- m-hafnium oxide, Hf self-interstitial, at the defect's most favorable μ limit: r2SCAN with HSE06 band edges (remark: further charges may be stable) formation energy with Fermi level at valence band top (charge +1) 1.10 eV
- O6 Sb1 Sc1 Ti1 (P-31c), Nb at the Ti position, at the defect's most favorable μ limit: r2SCAN with HSE06 band edges formation energy with Fermi level at valence band top (charge +1) -2.27 eV, formation energy with Fermi level at valence band top (charge 0) 1.54 eV, formation energy with Fermi level at valence band top (charge -1) 5.58 eV
- Ca3 N3 V1 (Cmcm), S at the N position, Wyckoff position 8g (0.19, 0.62, 0.25), chemical potential limit giving the lowest defect formation energy: r2SCAN with HSE06 band edges formation energy with Fermi level at valence band top (charge +1) 0.82 eV
- CaMg2N2 (P-3m1), Ca on Mg's site, in the growth that favours it most: r2SCAN with HSE06 band edges formation energy with Fermi level at valence band top (charge +1) 0.57 eV, formation energy with Fermi level at valence band top (charge 0) 0.79 eV
- NASICON-type RbSn2(PO4)3, Al at the Sn position, 6c site at fractional coordinates (0, 0, 0.15), growth optimized for forming this defect: r2SCAN with HSE06 band edges (remark: further charges may be stable) formation energy with Fermi level at valence band top (charge 0) 1.58 eV
- Na4GeO4 (P-1), Ni on Ge's site, in the growth that favours it most: r2SCAN with HSE06 band edges formation energy with Fermi level at valence band top (charge 0) 0.35 eV
- B2 C1 S1 (I-42d), B self-interstitial, at the defect's most favorable μ limit: r2SCAN with HSE06 band edges (remark: further charges may be stable) formation energy with Fermi level at valence band top (charge +1) 4.12 eV, formation energy with Fermi level at valence band top (charge 0) 5.43 eV
- cubic barium zirconate (Pm-3m), Ba self-interstitial, at the defect's most favorable μ limit: r2SCAN with HSE06 band edges formation energy with Fermi level at valence band top (charge +2) -0.59 eV